First-principles data

LaYGa2Al2 in P-3m1; BLYP (remark: doubtful: it includes the strain energy of another functional's geometry); E_f -0.6 eV atom⁻¹
KAs3 in I4/mcm; PBEsol; cell volume per atom 31 Å³/atom
Sc2BAlN4 in P3m1; r2SCAN; ρ 3.366 g/cm^3; average nearest-neighbor distance 1.835 angstrom; unit cell dimension a 3.213 angstrom; c lattice constant 10.14 angstrom; ⟨d⟩ from the B site to its 4 NNs 1.804 angstrom
L10 NiFe; MACE-MPA-0 (machine-learned potential); lowest zone-center optical phonon frequency (negative if imaginary) 167.7 cm⁻¹
TaPt in Amm2; MACE-MPA-0 (machine-learned potential); cell volume per atom 17 Å³/atom
HgZn5Se6 in P3m1; TASK; hole effective mass (harmonic mean over directions) 0.475 mₑ
BaSrLu2Se6 in Cm, in the unit cell of BaSrSc2Se6; r2SCAN; lowest zone-center optical phonon frequency (negative if imaginary) 50.27 cm⁻¹; relative permittivity εr (electronic contribution, averaged over directions) 6.199; zero-frequency electronic refractive index (directional average) 2.490
Cd4ZnSTe4 in R3m, (11-20)-plane biaxial strain: -1.5%; Stillinger-Weber (force field); cell volume per atom 30 Å³/atom
Al2AsSb in Pmn21, at 6 gigapascals; PET-OMAD-S (machine-learned potential); orientation-averaged phonon thermal conductivity at room temperature 12.46 W m⁻¹ K⁻¹; average κL at room temperature (isotopically pure) 12.55 W m⁻¹ K⁻¹
Na2HgSiS4 in I-42m, in the unit cell of Na2HgSiSe4; PBEsol (remark: without LO-TO splitting); highest Γ-point phonon frequency 467 cm⁻¹
TaNi2B4 in Immm; SCAN+rVV10; density of states within about 0.2 eV of the Fermi energy 0.365 states/eV per atom
TiTe in Pnma; PBEsol+SOC; computed bandgap energy 0.0 eV
Ba4Au4BiSb3 in P-43m; r2SCAN+SOC; cell volume per atom 33 Å³/atom
FrKI2 in R-3m, (0001)-plane biaxial strain: -3%; PET-MAD-S 1.6 (machine-learned potential); cell volume per atom 52 Å³/atom
V3MoRu2 in P4/mmm; LDA; computed bandgap energy 0.0 eV
cinnabar-type mercuric selenide in P3221; vdW-DF3-opt1; E_f -0.2 eV atom⁻¹; vs measured: HgSe (sphalerite, F-43m): formation enthalpy -58.6 kJ/mol
TiPd in P4/nmm, on the lattice of TiAg; r2SCAN; average nearest-neighbor distance 2.742 angstrom; ⟨d⟩ from the Pd site to its 12 NNs 2.930 angstrom
Ti2ZnAl in I4/mmm; PBEsol; density of states within about 0.2 eV of the Fermi energy 0.936 states/eV per atom; avg. Fermi velocity vF 3.276 10⁵ m/s; Voigt–Reuss–Hill shear modulus 56.27 GPa; aggregate Young's modulus Y (VRH) 146.1 GPa; elastic tensor component C11 173.9 GPa; elastic tensor component C12 77.41 GPa
RaCd2As2 in P-3m1; r2SCAN; hole effective mass (harmonic mean over directions) 0.107 mₑ
CuAl3 in Pm-3n; r2SCAN; cell volume per atom 15 Å³/atom
In2SbBi in I-42d; PBEsol; cell volume per atom 36 Å³/atom
Sn2Mo2SSe7 in P3m1; PBEsol (remark: doubtful: it includes the strain energy of another functional's geometry); E_f -0.2 eV atom⁻¹
CsKLi2ZrSe4 in P2, [100] axis strained uniaxially by -1%; PBEsol; E(ε) − E(0) 0.281 meV/atom; uniaxial stress (tension positive) -0.305 GPa
Ba3Lu2O6 in I4/mmm; PET-MAD-S 1.6 (machine-learned potential); elastic tensor component C44 38.92 GPa; Hill-averaged Poisson ratio 0.306; polycrystalline longitudinal sound velocity 4.459 km s⁻¹; shear sound speed (polycrystalline) 2.356 km s⁻¹; Debye temperature derived from elastic moduli 299.8 K
Al2Si in P4/nmm; r2SCAN; ρ 2.827 g/cm^3; average nearest-neighbor distance 2.599 angstrom; unit cell dimension a 3.810 angstrom; c lattice constant 6.638 angstrom; mean first-shell distance ⟨R⟩ for the Al site 2.744 angstrom
Ba3PtN in Pm-3m; r2SCAN; computed bandgap energy 0.0 eV
PdCu4Sb in F-43m, at 12 GPa; HSE06; lowest zone-center optical phonon frequency (negative if imaginary) 47.38 cm⁻¹
Cd3Zn3SeTe5 in P3m1, at 1 gigapascals; PET-MAD-S 1.6 (machine-learned potential) (remark: without LO-TO splitting); highest Γ-point phonon frequency 222 cm⁻¹
LiAuAl2S4 in I-4; r2SCAN+D3(BJ); hole effective mass (harmonic mean over directions) 1.472 mₑ
LaAgPt2Zn2 in Cccm; r2SCAN (remark: without LO-TO splitting); highest Γ-point phonon frequency 259 cm⁻¹
Ni3Al2Sn in P-3m1; PBEsol; E_f -0.5 eV atom⁻¹
Mg6ZrTe8 in Fm-3m; PET-OMAD-S+D3(BJ) (machine-learned potential); K0 49 GPa